| crystal | space group | case | method | remark | result |
|---|---|---|---|---|---|
| L10 AlTi | - | -1% uniaxial deformation along [001] | EAM (force field) | - | E(ε) − E(0) 0.656 meV per atom; uniaxial stress (tension positive) -1.232 GPa |
| CuLaS2 | P3m1, no. 156 | [0001], [1-100] shear strain component = +2.25% | optB88-vdW | - | E(ε) − E(0) 0.545 meV per atom; shear stress 0.304 GPa |
| SnMg4Se2Te3 | R3m, no. 160 | -2% isotropic strain within the (0001) plane | r2SCAN+rVV10 | - | E(ε) − E(0) 6.691 meV per atom; mean biaxial stress (tension positive) -2.212 GPa |
| AlGaB2N4 | Cm, no. 8 | -1.6% isotropic strain within the (100) plane | TM | doubtful: the cell isn't fully relaxed | E(ε) − E(0) 8.386 meV per atom; mean biaxial stress (tension positive) -10.33 GPa |
| CaHOF | R3m, no. 160 | biaxially strained by +1.6% in the (0001) plane, cell otherwise fixed | r2SCAN meta-GGA | - | E(ε) − E(0) 3.029 meV per atom; mean biaxial stress (tension positive) 2.150 GPa |
| PbZrBa2O6 | Fm-3m, no. 225 | +0.5% uniaxial deformation along [111] | r2SCAN meta-GGA | - | E(ε) − E(0) 0.234 meV per atom; uniaxial stress (tension positive) 0.981 GPa |
| layered perovskite TiSr2O4 | - | [100], [001] shear strain component = +3% | r2SCAN meta-GGA | - | E(ε) − E(0) 2.780 meV per atom; shear stress 2.182 GPa |
| Hf3Pt2SSe9 | P3m1 | -1% uniaxial strain along [1-100] | rVV10 | - | E(ε) − E(0) 0.832 meV per atom; uniaxial stress (tension positive) -1.099 GPa |